DFT results

Crystal	Case	Method	Remark	Greatest recoil energy of any of the slab's N atoms [eV]	Greatest recoil energy of any of the slab's H atoms [eV]	Greatest recoil energy of any of the slab's Cl atoms [eV]
β-Si3N4(0001) with 6.0 NH2 and 6.0 NH per nm², after adding 2.7 HCl per nm²	one impact of a neutral 25 eV Ar atom, incident along the normal, on a line that passes 1.67 Å from Cl 1.9 Å above the top and 1.51 Å from H 0.5 Å above the top, slab at 0 K	r²SCAN molecular dynamics	one trajectory, not a mean	3.46	1.33	4.12